Computed values

crystal; case; functional; remark; result
4H-silicon carbide; carbon-site ruthenium, at the 2a Wyckoff position, CN = 4 (Si), d_avg = 1.89 Å, growth conditions most favourable for incorporation, Δμ(Ru) = -0.84 eV, Δμ(C) = -0.11 eV, zero = pure element; r2SCAN with HSE06 band edges; "not converged with the cell's size; an unsure finite-size correction; not checked against measurements"; "formation energy at the VBM for charge state +4 4.91 eV; formation energy at the VBM for charge state +3 4.24 eV"
reaction SiOC(CH3)(CHC(CH3)(O))* → acac* + Si* on Ni/Si-terminated NiSi(010) (axes b < a < c); acac: acetylacetonate; RPBE//rev-vdW-DF2; -; intrinsic activation energy of the surface step, from the adsorbed reactant 1.08 eV
S adatom on bcc W(100), one per surface cell; 161 Å² surface supercell; r²SCAN; "not checked against measurements; the bare face reconstructs in this cell"; "k∥-conserving fraction of electron reflection 0.72; electron band-switching probability on reflection 0.35"
Pca2₁ ZrO2 with 6.25% La on cation sites, compensated by vacancies on 1.56% of O sites; 0 GPa, Zr30La2O63 quasirandom supercell, single configuration; r²SCAN; -; "average low-frequency dielectric constant at constant strain 27.1; clamped static relative permittivity along a (long axis) 23.0; ε22^S (static) 28.4; static dielectric constant parallel to the polarization axis c at constant strain 29.9"
a-InGaZnO4 (low density, 4.75 g/cc); "In atom (bonded to 5 O; 3.90 Å from the defect) at an O vacancy (charge +2; the missing O was bonded to 1 In and 2 Ga; nearest metals Ga at 1.9 Å, Ga at 2.0 Å, In at 2.4 Å, Ga at 3.3 Å and Ga at 3.5 Å)"; LAK on r2SCAN geometries; "such values missed their lab check, which had only other elements; a learned potential made the glass"; ¹¹⁵In NQCC (C_Q) -183 MHz
clean Si0.5Ge0.5(001)-2×1; band of the Si-H stretch of SiH bonded to two Ge and Si (one mode per cell) at the reacting site after the step SiH4(g) → SiH3* + H* (at the two atoms of one dimer (bare Si and bare Si)), 2.5 nm² per periodic cell; PBEsol; the product may have lower forms; band position (harmonic approximation) 2084 cm-1
CCHCH(O)CCC* → CCCCHO* + CHC* on Ru(10-11); -; harmonic transition-state theory on rev-vdW-DF2; this method missed its lab check on barriers; "log10(kf/s⁻¹) at 200 °C 6.5; log10(kf/s⁻¹) at 300 °C 7.7; log10(kf/s⁻¹) at 400 °C 8.6; log10 of the backward rate constant in site⁻¹ s⁻¹ at 300 °C and unit coverages 0.5"
Y + Os system (two neutral atoms in free space); most stable electronic state found, E = 0 for the dissociated atoms; scalar-relativistic Hartree-Fock; not checked against measurements; "interatomic potential at 0.8 Å 623.5 eV; interatomic potential at 0.9 Å 376.9 eV; interatomic potential at 1 Å 229.4 eV"